* GaIn2PAs2 (space group P3m1): DFT-PBE (remark: doubtful) shear modulus (Hill average) 28.77 GPa, Young's modulus (Hill average) 73.52 GPa, elastic constant C11 96.41 GPa, elastic constant C12 38.72 GPa, elastic constant C13 28.57 GPa, elastic constant C33 112.1 GPa